SnSi3 (space group P-4m2) by DFT-LDA → a 3.999 Å, unit-cell parameter c 5.693 Å
orthorhombic ordered W0.5Mo0.5Te2 (space group Pmn21, no. 31), sheet, 1 layer by DFT-LDA → D(E) averaged from about 0.2 eV below to about 0.2 eV above EF 0.205 states/eV per atom
Sc6InSnC2 (space group Fm-3m) by PET-OMat-S (machine-learned potential) → bulk modulus K 98 GPa
hexagonal GaSe (gallium monoselenide) (space group P-6m2, no. 187), sheet, 1 layer by DFT-LDA → cleavage energy Ecl 0.15 J/m2
CdBiO2Cl, sheet by PBEsol+D3 → E_vac − E_VBM 6.85 eV
tetragonal Zr3Ga2 intermetallic (space group P4/mbm, no. 127), (1 0 0) facet, 14.5 Å film by DFT-LDA → calculated E_gap 0.00 eV
orthorhombic MoGeSi (space group Cmmm, no. 65) by GGA-PBE → average volume per atom 14.5 Å^3/atom
cotunnite-type barium dihydride (0 0 1), 15.5 Å film by GGA-PBEsol → vertical distance between the film's topmost and bottommost nuclei 13.68 Å, smallest interatomic separation 2.546 Å
monoclinic AlIn3PAs2Sb (space group Pm, no. 6) by MACE-MPA-0 (machine-learned potential) → bulk modulus K 56 GPa
CrSb2 (space group Pnnm), Si substituting for Sb, 1 in 16 by GGA-PBE (remark: not the ground state) → D(E) averaged from about 0.4 eV below to about 0.4 eV above EF 0.493 states/eV per atom, spin polarization near the Fermi level -10.90 %, total magnetization of the cell 22.81 Bohr magnetons, maximum spin magnetic moment on a single atom 2.909 Bohr magnetons
monoclinic IrCoGeSi (space group P21, no. 4) by MACE-MPA-0 (machine-learned potential) → Voigt–Reuss–Hill shear modulus 78.67 GPa, E_Hill 210.5 GPa, Hill-averaged Poisson ratio 0.338, isotropic aggregate VP 5.320 km/s, vt (polycrystal) 2.632 km/s, elastic Debye temperature θD 375.4 K
cubic AlV2Re intermetallic (space group Fm-3m, no. 225) by PET-OMAD-S (machine-learned potential) → Voigt–Reuss–Hill shear modulus 48.60 GPa, E_Hill 135.3 GPa, elastic stiffness coefficient c11 233.7 GPa, elastic stiffness coefficient c12 197.8 GPa, elastic stiffness coefficient c44 92.25 GPa, ω_max(Γ) of the simulation cell 366.2 cm⁻¹